First-principles data

vdW-DF2 gives Ge3Hf3N8 (R3) (remark: doubtful: it includes the strain energy of another functional's geometry) an E_f of -0.80 eV per atom. CHGNet 0.3.0 (machine-learned potential) predicts that VTiHf2O8 (Cm) has a volume per atom of 13.4 Å3/atom. PBE+D3 predicts that a sheet of BiSbTe3 has an electron affinity of 4.41 eV. rigid-ion Morse (force field) gives Sn2GeSiO8 (I-4) (+1.5% biaxial strain in the (100) plane) a strain energy of 1.504 meV atom⁻¹ and a mean in-plane normal stress in the tension-positive convention of 2.319 GPa.